{"compound": "(100) BiCoZr3 surface", "space_group": "P21/m, monoclinic", "system": "13.5 Å film", "method": "DFT-HSE06", "electron work function [eV]": 3.7}
{"compound": "(100) AlInMg surface", "space_group": "P4/nmm, tetragonal", "system": "7.7 Å film", "method": "r²SCAN+rVV10", "remark": "doubtful", "N(E) within ~0.2 eV of EF [states/eV per atom]": 0.489}
{"compound": "InPd3Ba2", "space_group": "R-3m, rhombohedral", "system": "neutral N interstitial (N_i), 24-atom cell, from the pure elements", "method": "DFT (LDA)", "remark": "doubtful: it includes the strain energy of another functional's geometry", "ΔEf [eV]": -0.7}
{"compound": "CrNb3", "space_group": "Fm-3m, cubic", "system": "Ti incorporated on the Cr sublattice (Ti_Cr), 1 in 8", "method": "DFT-PBEsol", "N(E) within ~0.4 eV of EF [states/eV per atom]": 1.303}
{"compound": "MoScO4F", "space_group": "C2/m, monoclinic", "system": "neutral missing O atom (v_O) (site 2 of 3), 28-atom cell, from the pure elements", "method": "DFT-r2SCAN", "ΔEf [eV]": 5.5}
{"compound": "NbOBrI2", "space_group": "C2/m, monoclinic", "system": "Mo incorporated on the Nb sublattice (Mo_Nb), 1 in 6", "method": "r²SCAN+rVV10", "total spin magnetic moment of the cell [μB]": 1}
{"compound": "(11-20) PdSrAs surface", "space_group": "P63/mmc, hexagonal", "system": "8.5 Å film", "method": "DFT-PBEsol", "N(E) within ~0.2 eV of EF [states/eV per atom]": 0.871}
{"compound": "(010) Ga3NPAs surface", "space_group": "Imm2, orthorhombic", "system": "7.4 Å film", "method": "MS2", "IP [eV]": 4.7}